Simulation summary

DFT (PBEsol) run on Cu3Mo4 (Fmmm) finished: N(E) within ~0.2 eV of EF = 0.620 states/eV per atom, shear modulus (VRH average) = 51.47 GPa, Hill Young's modulus EH = 143.6 GPa, Poisson's ratio from the Hill-averaged bulk and shear moduli = 0.395, isotropic aggregate VP = 5.454 km/s, speed of sound (shear waves, polycrystal) = 2.272 km/s